DFT results

We ran rev-vdW-DF2 on the band of the bend of NH bonded to two Si (2 modes per cell) at the reacting site before the step N-H* + Si(nPr)Cl3 → N-Si(nPr)Cl2* + HCl on β-Si3N4(0001) with 6.0 NH2 and 6.0 NH per nm² (1.5 nm² cell) (remark: not checked against measurements) and found that its out-of-plane IR intensity per cell is 18 km/mol.
When the band of the Si-O stretch of OH bonded to Hf and Si (mixed with the motion of the slab's own bonds; one mode per cell) at the reacting site before the step O-HfCl3* + H2O → O-HfCl2(OH)* + HCl (earlier: HfCl4 binds at O-H and loses Cl as HCl) on α-cristobalite SiO2(101) with 4.9 single silanols per nm² (1.6 nm² cell) is calculated with rev-vdW-DF2 (remark: not checked against measurements; less sure, as it couples to atoms that were held), the out-of-plane IR intensity per cell is 37 km/mol.
We ran rev-vdW-DF2 on the band of the Si-H stretch of SiH bonded to three Si (3 modes per cell) at the reacting site after the step AsH3(g) → AsH2* + H* (at two bonded surface atoms (bare Si and bare Si)) on otherwise hydrogen-terminated Si(110) surface (1.3 nm² cell) (remark: not checked against measurements; the product may have lower forms) and found that its out-of-plane IR intensity per cell is 21 km/mol.